DFT results

HSE06 gives Irᵢ⁰ in Y₄Ir₇Ge₆ in Im-3m, cubic (34-atom cell, chemical potentials of the pure elements) (remark: doubtful: it includes the strain energy of another functional's geometry) an energy of formation of 3.74 eV. DD-RSH-CAM predicts that Rb₂Mg₃GeP₄ in C222, orthorhombic has a theoretical largest spacing between adjacent energy levels near the Fermi level of 1.990 eV and a theoretical E_gap (HOMO-LUMO) of 1.990 eV. LDA gives a Mg₄Rh₂Ag₃(10-10) slab in P-3m1, trigonal (15.4 Å thick layer) (remark: doubtful: it includes the strain energy of another functional's geometry) a γ_surf of 1.79 J/m². HSE06 gives the (100) surface of CuIn2AsSe2 in I-4m2 (4.2 Å film) an electron affinity of 3.98 eV. HSE06 predicts that AuCu in I4₁/amd, tetragonal has a mean density of states in a window of roughly ±0.2 eV centred on E_F of 0.234 states/eV per atom and an average Fermi velocity of 13.53 10⁵ m/s. LDA gives a MgTi₄O₈(001) slab in F-43m, cubic (4.2 Å thick layer) a work function Φ of 3.73 eV. PET-OMAD-S (machine-learned potential) predicts that S_Cl in Sr₃SiCl₂ in C2/m, monoclinic (1 in every 10 substituted) has a substitution energy of -0.17 eV. PET-OMat-S (machine-learned potential) predicts that Gd substituting for Y (14-fold site) in Y6RuIn2 in P31m (1 in 18) has a substitution energy of -0.03 eV. HSE06 gives Bi_Sc in rock-salt ScS (1 in every 27 substituted) (remark: doubtful: the cell isn't fully relaxed) a mean density of states in a window of roughly ±0.4 eV centred on E_F of 0.279 states/eV per atom. PBEsol predicts that Ge_Ru⁰ in YbRu₂Ge₂ in I4/mmm, tetragonal (25-atom cell, chemical potentials of the pure elements) has an energy of formation of 1.18 eV. rev-vdW-DF2 gives PtTeCl₂ in P-1, triclinic an average electron effective mass of 0.45 mₑ. vdW-DF3-opt1 gives W_Zr⁰ in Zr₂WMo₃ in R-3m, rhombohedral (24-atom cell, chemical potentials of the pure elements) (remark: doubtful: it includes the strain energy of another functional's geometry) an energy of formation of 1.81 eV. EAM (force field) gives WFe₂Al in P4/mmm, tetragonal a cell volume per atom of 13.7 Å3/atom. When SrCuF4 (I4/mcm) is measured, a = 5.643, c = 10.672 Å (KBrF4 type). r²SCAN gives SrCuF₄ in I4/mcm, tetragonal a lattice parameter a of 5.660 Å and a lattice constant c of 10.59 Å. r²SCAN predicts that Pb_Sn (site 2 of 2) in SnGeO₄ in Pmmm, orthorhombic (1 in every 6 substituted) has a lattice parameter a of 3.060 Å, a b-axis length of 6.517 Å, a lattice constant c of 6.570 Å, an avg. dopant–NN distance (6 neighbors) of 2.095 Å and a volume change per atom of 1.443 %. r²SCAN predicts that Ti_Ir⁰ in Ti₃Ir in Immm, orthorhombic (supercell of 36 atoms) has a mean density of states in a window of roughly ±0.4 eV centred on E_F of 1.051 states/eV per atom. Measurements on VSi2 (P6422) find a formation enthalpy of -125.6 kJ/mol (hexagonal). optB86b-vdW predicts that C40 VSi₂ in P6₄22, hexagonal (remark: doubtful: it includes the strain energy of another functional's geometry) has a heat of formation of -0.47 eV/atom. LDA gives a Mg₂TiAu₃(101) slab in P4/mmm, tetragonal (6.0 Å thick layer) (remark: doubtful) a mean density of states in a window of roughly ±0.2 eV centred on E_F of 0.646 states/eV per atom and a spin polarisation near the Fermi level of -1.52 %. PBEsol predicts that ZrNbNO3 in P21 has a bulk modulus B of 219 GPa. SCAN+rVV10 gives Ba₇PbSi₄O₁₆ in Pm, monoclinic (remark: doubtful: it includes the strain energy of another functional's geometry) a heat of formation of -3.21 eV/atom. HSE06 gives Ca_Pd⁰ in Ca₃Pd₂ in R-3, rhombohedral (supercell of 30 atoms) a mean density of states in a window of roughly ±0.4 eV centred on E_F of 0.407 states/eV per atom. r2SCAN+rVV10 predicts that VRuMo2O10 in P4 has a mean density of states in a window of roughly ±0.4 eV centred on E_F of 0.185 states/eV per atom, a spin polarisation near the Fermi level of 48.92 % and a maximum local spin moment of 0.688 Bohr magnetons. rigid-ion Morse (force field) predicts that Ca₄ZnO₅ in I4, tetragonal has a cell volume per atom of 12.8 Å3/atom. SOGGA gives a (110) film of Zr3Fe2Cu (about 9 Å thick) a mean density of states in a window of roughly ±0.2 eV centred on E_F of 0.863 states/eV per atom.